DFT results

At the r2SCAN meta-GGA level, Cl on O's site in bixbyite In2O3 in Ia-3 (charge +1) shows a distance from Cl to In (the nearest In) of 2.41 Å, a stretching force constant between Cl and In (the nearest In) of 7.7 eV/Å², a distance from Cl to In (the 2nd nearest In) of 2.50 Å, a stretching force constant between Cl and In (the 2nd nearest In) of 5.0 eV/Å², a distance from Cl to In (the 3rd nearest In) of 2.53 Å and a stretching force constant between Cl and In (the 3rd nearest In) of 4.4 eV/Å².
At the RPBE//rev-vdW-DF2 level, the reaction Ru(acac)2(CO)* → Ru(acac)2* + CO* on Al-terminated RuAl(100) (acac: acetylacetonate) (remark: this method puts whole depositions too far uphill) shows a reaction energy (each species adsorbed separately) of 0.92 eV.
According to DFT (PBEsol), rutile TiO2 with 4 O replaced by F and 1 titanium vacancy in a supercell of 8 formula units (lowest arrangement found, stress-free, space group C2/m, the ideal rutile cell's axes a ≤ b, single domain at 0 K and fixed strain) (remark: the same calculation in r2SCAN+rVV10 missed its lab check; undoped rutile TiO2 comes out much too soft) has a permittivity between fields of ±1 MV/cm (along b) of 91.0, a polarization induced by 1 MV/cm (along b) of 7.97 μC/cm² and an energy density stored at 1 MV/cm (along b) of 3.78 J/cm³.
According to r2SCAN meta-GGA, an O atom (bonded to 2 In and 1 Ga; 3.16 Å from the defect) at an O vacancy (charge 0; the missing O was bonded to 1 In, 1 Ga and 1 Zn; nearest metals Ga at 1.5 Å, In at 1.7 Å, Zn at 2.0 Å, Ga at 3.1 Å and Zn at 3.5 Å) in amorphous In-Ga-Zn oxide (In:Ga:Zn = 2:1:1) (remark: such values missed their lab check; a learned potential made the glass) has a quadrupole coupling C_Q of ¹⁷O of 4.56 MHz and a field-gradient asymmetry η of 0.76.
At the r2SCAN ΔSCF on r2SCAN+rVV10 geometries level, a surface Si atom (bonded to 3 N, and to S of the adsorbate; 0.3 Å below the adsorbate-free surface's top heavy atom) beside reacted EtSH (split into C2H5S (on N and Si) and H (on Si)) on adsorbate-free β-Si3N4(0001) (coverage 0.67 × 10¹⁴ cm⁻²) (remark: its lab check passed, but had no case like this; the surface is metastable, as it has a lower form; other products may be lower) shows a core-level Si 2p3/2 binding energy (from the vacuum level of the adsorbate-free surface, calibrated to one measured line) of 106.89 eV, a core-level Si 2p3/2 binding-energy shift (relative to the substrate's own line) of 0.08 eV, an initial-state part of the Si 2p3/2 shift (relative to the substrate's own line) of 0.27 eV and a final-state (screening) part of the Si 2p3/2 shift (relative to the substrate's own line) of -0.19 eV.
At the r2SCAN + a Boltzmann size-effect model level, ThCr2Si2-type Ir2Si2Y ((101)-oriented single crystal, current in the (101) plane at 90° to [010], completely diffuse boundary scattering at the surfaces) (remark: not checked against measurements; its bulk resistivity comes from a calculation that missed its lab check) shows a thin-film resistivity at 295 K (5 nm thick) of 25.0 μΩ cm, a thin-film resistivity at 295 K (10 nm thick) of 19.3 μΩ cm and a thin-film resistivity at 295 K (20 nm thick) of 16.2 μΩ cm.
According to DD-PBE0 on HSE06 geometries, the point defect Co_i in GaN (charge +1, spin 1, about C3v symmetry, nucleus: N with 4 Ga at 1.94 to 1.96 Å, 5.55 Å from the atom with the most spin, mean of 3 alike) has an isotropic ¹⁴N hyperfine coupling a of 0.56 MHz, an axial ¹⁴N hyperfine coupling b (A∥ = a + 2b) of 0.10 MHz, a quadrupole coupling eQVzz/h of ¹⁴N of 0.07 MHz and a net spin on the atom (in its Voronoi cell) of 0.003 electrons.
At the r2SCAN with a full core hole level, the O atom (of those within 4 Å) whose 1s level changes most at an O vacancy (charge +2) in a-In-Ga-O (cation ratio In:Ga = 3:1) (remark: such values missed their lab check; a learned potential made the glass; some sites include a lasting rearrangement of the glass) shows an onset of the O K-edge absorption (where the cross-section reaches 0.25 Mb, with 1 eV broadening, calibrated to ZnO's measured peak, mean over the 4 sites where it's bonded to 4 In) of 531.21 eV, a centroid of the O K-edge absorption (over 528 to 548 eV, with 1 eV broadening, calibrated to ZnO's measured peak, mean over 16 sites) of 538.35 eV, a centroid of the O K-edge absorption (over 528 to 548 eV, with 1 eV broadening, calibrated to ZnO's measured peak, lowest of 16 sites) of 537.72 eV, a centroid of the O K-edge absorption (over 528 to 548 eV, with 1 eV broadening, calibrated to ZnO's measured peak, highest of 16 sites) of 538.77 eV, a scatter (1σ) of the centroid of the O K-edge absorption (over 16 sites) of 0.23 eV and a centroid of the O K-edge absorption (over 528 to 548 eV, with 1 eV broadening, calibrated to ZnO's measured peak, mean over the 5 sites where it's bonded to 2 In and 1 Ga) of 538.36 eV.
At the PBEsol with a finer k-mesh on r2SCAN+rVV10 geometries level, a polar Pca2_1 Hf0.5Zr0.5O2(001) slab between the (110) faces of two tungsten electrodes shorted together (8-cation-layer monodomain film, cation-ordered, sharp interfaces, bcc W electrodes strained to the film lattice, 1/6 excess O per terminal cation at the top interface, P referenced to cubic fluorite and directed away from the top electrode) (remark: the same calculation in HSE06 missed its lab check) shows an electron barrier (interface that the polarization points away from) of 1.36 eV, an electron barrier (interface that the polarization points toward) of 1.63 eV, a hole barrier (interface that the polarization points away from) of 2.69 eV and a hole barrier (interface that the polarization points toward) of 2.42 eV.
At the r2SCAN+rVV10 on r2SCAN geometries level, interstitial Rh in amorphous HfO2 (q = 0 e, averaged over the simulation cells) (remark: not checked against measurements; a learned potential made the glass) shows a barrier to migrate 10 Å from its lowest site of 2.43 eV.
According to DFT (PBEsol), polar orthorhombic (Pca21) HfO2 with Nb on 12.5% of the cation sites and N on 6.25% of the anion sites (fully relaxed Hf28Nb4O60N4 supercell, one special quasi-random structure) has a mean static permittivity (at fixed strain) of 24.8, a static permittivity along the long axis a (at fixed strain) of 22.2, a static permittivity along b (at fixed strain) of 27.3 and a static permittivity along the polar axis c (at fixed strain) of 25.0.
At the r2SCAN meta-GGA level, Cl substituting for Co at the coincidence interface of B20 CoSi(001) with O-terminated α-quartz SiO2(0001) (one solute atom per 1.54 nm², matched at 8:7 surface cells, rotated by 0°, SiO2 strained by 2.9% and 1.8%) (remark: not checked against measurements; an idealized interface, with no sites tried inside the SiO2; the partner has distorted; the host has moments that may be an artifact; the interface was relaxed in a higher electronic state; the fracture surfaces are metastable; the conductor would break within itself first; the bare oxygen-rich face may have a lower form) shows a free-surface segregation energy from a substitutional site in bulk CoSi (negative if bound) (solute on the CoSi fracture surface) of -8.45 eV.
At the harmonic transition-state theory on RPBE//rev-vdW-DF2 level, the reaction Al(N(CH3)2)2I* → Al(N(CH3)2)2* + I* on Al/Sc-terminated Al3Sc(111) (remark: no saddle, as the path falls straight to the products) shows a log10 of the backward rate constant in s⁻¹ (300 °C, per site at unit coverages) of 6.9 and a log10 of the reaction probability per collision from the gas (300 °C) of -2.3.
At the rev-vdW-DF2 level, H2O* → OH* + H* on Mo(110) already carrying 6.2 × 10¹⁴ Br adatoms/cm² (slab cell with a surface area of 1.12 nm²) (remark: this method missed its lab check on clean surfaces' barriers) shows an activation barrier from the adsorbed reactant of 0.59 eV, a reverse activation barrier from the separately adsorbed products of 1.73 eV and an energy of the transition state less that on the clean surface, both relative to the gas of 0.23 eV.
At the scalar-relativistic MP2 level, a pair of neutral C and Cu atoms in vacuum (lowest-energy spin-unrestricted solution found) (remark: unlike r2SCAN's) shows a net number of unpaired spins (1.3 Å apart) of 1 and a net number of unpaired spins (1.4 Å apart) of 1.
At the HSE06 on r2SCAN+rVV10 geometries level, an isolated slab with 7 metal-atom layers built from bulk P42/nmc ZrO2 in the (001) orientation (clean slab, indexed to a 3.6 × 3.6 × 5.2 Å bulk cell) (remark: not checked against measurements) shows a surface energy (mean of both faces) of 1.27 J/m², an energy relative to the bulk monoclinic (P21/c) phase of 388.3 meV per cation, an energy of the crystal that it was cut from relative to the bulk monoclinic (P21/c) phase of 95.3 meV per cation and a magnitude of the difference between its faces' vacuum levels of 0.01 eV.
According to rev-vdW-DF2 on r2SCAN+rVV10 geometries, the reaction Si-CH3 + HCl → Si-Cl + CH4 of one molecule with one Si-CH3 bond in amorphous SiCN:H with a hydrogen content of 39 at.% (simulation cell Si36N22C28H54) (at one 1.87 Å bond picked for a low transition state and for a low product, with the attacked Si bonded to 2 N and 2 C, and the leaving C to 3 H and 1 Si at angles of 110°, 111° and 113° to the bond) (remark: barely checked against measurements; the glass is a bond-switching model; probably about 0.2 eV too low, to judge by coupled cluster on molecules; the highest of 2 saddles) has a transition-state energy (relative to the free gas and the empty glass) of 0.76 eV and an activation barrier (from the molecule's lowest state beside the bond) of 0.68 eV.
At the ωB97M-V//ωB97X-D3(BJ) level, the gas-phase dissociative ionization e⁻ + HfCl2(OMe) → HfCl(OMe) + Cl⁺ + 2 e⁻ (remark: not checked against measurements; the spin-orbit correction may lower a closed shell slightly too much) shows a thermochemical threshold energy at 0 K of 18.01 eV.
According to r2SCAN meta-GGA, CaP2Rh2 in I4/mmm, No. 139 (cell and coordinates from the r²SCAN meta-GGA) has a product ρλ of resistivity and mean free path (constant mean free path, along a) of 28.8 ×10⁻¹⁶ Ω m², a product ρλ of resistivity and mean free path (constant mean free path, along c) of 12.9 ×10⁻¹⁶ Ω m² and a product ρλ of resistivity and mean free path (constant mean free path, from the conductivity's mean over directions) of 20.4 ×10⁻¹⁶ Ω m².
According to r2SCAN ΔSCF on r2SCAN+rVV10 geometries, an N atom (in C6H19N2Si, which has no bond to the surface; bonded to 2 C and Si) of reacted SiMe2(NMe2)2 (turned into C6H19N2Si (with H from the slab, with no bond to the surface)) on Ru(0001) surface with a monolayer of hydrogen adsorbed at fcc hollow sites (coverage 0.99 × 10¹⁴ cm⁻²) (remark: not checked against measurements; other products may be lower) has an initial-state part of the N 1s shift (relative to N bonded to 2 C and Si in gaseous SiMe2(NMe2)2, after adding the adsorbate-free surface's work function) of 2.84 eV.
At the r2SCAN-D4/SMD//B3LYP-D4 level, Ti–O bond cleavage in TiF3-OTi(OH)3 (a cluster model of TiO2) by HCl in aqueous solution (3 more waters included explicitly, 1 mol dm⁻³ etchant with its components already associated, metal first takes up the new ligand) (remark: this method missed its lab check; the metal has fewer neighbors than in many solids, so may react far more easily than its film; the metal may hold too few waters; ωB97M-V's barriers on metals are below measured ones; forms with a further bridge, which can be much lower, were left out) shows a Gibbs energy barrier at 25 °C (largest rise from the reactants or any minimum reached first) of 53.2 kJ/mol and a log10 of the Eyring rate per bond in s⁻¹ (25 °C, 1 mol/L of preassociated etchant) of 3.5.
At the LC-ωPBE-D3(BJ)/SMD//B3LYP-D4 level, the aqueous cleavage of the Si-O bond of Si-OH at a corner of the cube Si8O12, whose other corners bear H (a cluster model of SiO2) by HF (3 further explicit waters, etchant at 1 mol/L, associative path) (remark: this method missed its lab check) shows a Gibbs energy barrier at 25 °C (largest rise from the reactants or any minimum reached first) of 52.1 kJ/mol and a log10 of the Eyring rate per bond in s⁻¹ (25 °C, 1 mol/L of etchant) of 3.7.
According to a collision-limit estimate on PBE0-D3(BJ), the gas-phase reaction GaH2(nPr) → GaH2 + nPr (remark: not checked against measurements) has a log10 of an upper bound on the high-pressure rate constant in s⁻¹ (200 °C) of -13.2, a log10 of an upper bound on the high-pressure rate constant in s⁻¹ (300 °C) of -7.7 and a log10 of an upper bound on the high-pressure rate constant in s⁻¹ (400 °C) of -3.8.
According to HSE06 hybrid DFT, the polar Pca2₁ phase of ZrO2 with 6.25 cat.% Mg and compensating vacancies on 3.12% of O sites (mechanically free, single Zr30Mg2O62 SQS, monodomain, long axis as 1, polarization as 3, sign of P taken from the fluorite reference) (remark: not checked against measurements) has a piezoelectric constant d33 of -0.4 pm/V, a piezoelectric constant d31 of -1.2 pm/V, a piezoelectric constant d32 of -2.9 pm/V, a piezoelectric constant d15 of -0.8 pm/V, a piezoelectric constant d24 of 10.8 pm/V and a piezoelectric constant d33,f of a clamped film (along c) of -1.60 pm/V.
At the harmonic transition-state theory on optB88-vdW//rev-vdW-DF2 level, CH2NH2(a) → CHNH2(a) + H(a) on TiN(100)-N/Ti (remark: the same calculation in rev-vdW-DF2 missed its lab check on barriers) shows a log10 of the forward rate constant in s⁻¹ (200 °C) of -2.8, a log10 of the forward rate constant in s⁻¹ (300 °C) of 0.1, a log10 of the forward rate constant in s⁻¹ (400 °C) of 2.0 and a log10 of the backward rate constant in s⁻¹ (300 °C, per site at unit coverages) of 10.9.
At the harmonic transition-state theory on r2SCAN+rVV10//rev-vdW-DF2 level, Mo(NH)F5* rearrangement to Mo(HF)NF4* over Mo/N-terminated β-Mo2N(001) (remark: the same calculation in rev-vdW-DF2 missed its lab check on barriers; may include the slab's own magnetism; a lower path, on which other bonds change too, may exist) shows a log10 of the forward rate constant in s⁻¹ (200 °C) of -0.9, a log10 of the forward rate constant in s⁻¹ (300 °C) of 1.5, a log10 of the forward rate constant in s⁻¹ (400 °C) of 3.2 and a log10 of the backward rate constant in s⁻¹ (300 °C) of 7.3.
According to RPBE on rescaled rev-vdW-DF2 geometries, one Ag solute atom at a top-plane substitutional site of the Ir(211) stepped surface (remark: the same calculation in rev-vdW-DF2 missed its lab check on pure metals) has a substitution energy (Ag taken from solid Ag, Ir returned to solid Ir) of -0.39 eV and a segregation energy (from the like site 4.6 Å deep, negative if this site is favored) of -2.03 eV.
At the r2SCAN+rVV10 level, perovskite-type SrTiO3 ((110) epilayer with +0.5% biaxial strain, sp. gr. P1, pseudocubic a ≤ b) (remark: not checked against measurements; functionals disagree on how polar it is; the cell is polar, so this may be a frozen ferroelectric's response; its symmetry isn't settled; omits the quantum motion that keeps real SrTiO3 non-polar) shows an ionic polarization from formal charges of 11.9 μC/cm².
At the r2SCAN-D4//ωB97X-D3(BJ) level, the gas-phase dissociative electron attachment e⁻ + CuCp(PF3) → Cu(PF3) + Cp⁻ (remark: not checked against measurements) shows a thermochemical threshold energy at 0 K of 2.24 eV.
According to DFT-LDA, wurtzite-type AlN with lanthanum substituted on 8.33% of the cation sites ((0001) film, εxx = εyy = +1%, single SQS cell (Al44La4N48)) (remark: not checked against measurements) has a static permittivity perpendicular to c (at fixed strain) of 10.01 and a static permittivity along c (at fixed strain) of 12.09.
At the PBEsol (partly with r2SCAN force constants) + T-matrix and Boltzmann transport level, N on O's site in rutile SnO2 in P42/mnm (neutral, 1 unpaired electron, 1e20 defects/cm³, averaged over directions) (remark: the same calculation in r2SCAN missed its lab check; leaves out scattering by the defect's spin or reorientation) shows a lattice thermal conductivity at 300 K (with only the defect's mass change) of 38.3 W/(m K) and a lattice thermal conductivity at 300 K (with only the defect's force-constant change) of 36.7 W/(m K).
According to harmonic transition-state theory on r2SCAN+rVV10//rev-vdW-DF2, the reaction Ta(NH)* → Ta* + NH* on N-terminated ε-TaN(10-11) (remark: the same calculation in rev-vdW-DF2 missed its lab check on barriers; the saddle has no imaginary mode on a rigid slab; the barrier may be far too high, as the path may not begin at the reactant's lowest pose) has a log10 of the forward rate constant in s⁻¹ (200 °C) of 0.3, a log10 of the forward rate constant in s⁻¹ (300 °C) of 2.5, a log10 of the forward rate constant in s⁻¹ (400 °C) of 4.0 and a log10 of the backward rate constant in s⁻¹ (300 °C, per site at unit coverages) of 7.5.